First-principles data

Crystal  Space group  Case  Theory  Calculated direct gap E_g,dir [eV]
orthorhombic Ag2SiTe3(010) surface  Cmc21  3.8 Å film  PBEsol  1.412